DFT results

According to r²SCAN, a vacancy on the O sublattice in α-Al2O3 in R-3c (charge +2, atom: Al with 5 O at 1.78 to 1.94 Å, 2.2 Å from the defect) has a QTAIM atomic charge of Al in the ground state of 2.48 e and a Δq_Bader(Al) relative to the pristine bulk of -0.03 e.